DFT results

| Compound | Space group | System | Functional | Calculated E_gap [eV] |
|---|---|---|---|---|
| Ni₂AuCu | P4mm | (110) surface, t_film = 3.8 Å | HSE06 | 0.00 |
| Cs₂N₃Br | P4/mbm | (100) surface, t_film = 6.3 Å | r2SCAN | 4.53 |
| NaPSe₃ | C2/m | (010) surface, t_film = 7.7 Å | HSE06 | 2.07 |
| CrRh₅ | Cmmm | (010) surface, t_film = 22.4 Å | r2SCAN+rVV10 | 0.00 |
| PtIn₅ | I4/mcm | - | PBEsol | 0.00 |
| Li₄OBr₂ | I4/mmm | (100) surface, t_film = 3.9 Å | HSE06 | 5.11 |
| SrCa₅Se₆ | C2/m | (010) surface, t_film = 6.3 Å | HISS | 2.18 |
| MgIn2 | Cm | (010) surface, 6.7 Å film | HSE06 | 0.00 |